We ran LDA on a 2D sheet of SnHfS4 [C2/m, No. 12] (1 layer thick) (remark: doubtful: the gap is so narrow that the bands may be crossed or inverted) and found that its calculated Eg is 0.14 eV. We ran PBEsol on the (110) surface of SnGe [F-43m] (6.5 Å film, hydrogen-capped) and found that its calculated Eg is 0.92 eV. We ran PBE+D3(BJ) on a sheet of GeP [C2/m] (2 layers) and found that its electron affinity is 4.21 eV. When the (11-20) surface of ilmenite-type MgSnO3 [R-3] (7.9 Å film) is calculated with SevenNet-0+D3(BJ) (machine-learned potential), the surface formation energy is 1.72 J/m². We ran r²SCAN on Ga4Sc12CN15 [R3m, No. 160] and found that its cell length a is 6.331 Å and its cell parameter along the c axis is 30.31 Å. We ran LDA on the (001) rock-salt magnesium sulphide surface (12.9 Å thick film) (remark: doubtful: it includes the strain energy of another functional's geometry) and found that its surface formation energy is 0.59 J/m². When 3R-Nb2CS2 is calculated with rev-vdW-DF2, the calculated Eg is 0.00 eV. Measurements on Nb2CS2 (MXene) find a band gap of 0 eV (a metal, no gap). We ran LDA on the (010) PdPtSi2 surface [Pmn21, No. 31] (11.1 Å thick film) and found that its density of states within about 0.2 eV of the Fermi energy is 0.294 states/eV per atom. We ran r²SCAN on the (010) Sr3As4 surface [Fdd2, No. 43] (13.3 Å thick film) and found that its electron affinity is 2.61 eV. We ran PET-OMat-S (machine-learned potential) on cesium thallium trichloride [Fm-3m, No. 225] and found that its enthalpy of formation is -1.50 eV per atom. When beta-brass (CuZn) [Pm-3m] is calculated with MACE-MPA-0 (machine-learned potential), the enthalpy of formation is -0.09 eV per atom. In the lab, CuZn (Pm-3m) shows a formation enthalpy of -23.45 kJ/mol, or -0.1215 eV/atom (β′, 298 K). When TiNbSrBaO6 [P4/nmm, No. 129] is calculated with optB88-vdW, the density of states within about 0.4 eV of the Fermi energy is 0.203 states/eV per atom.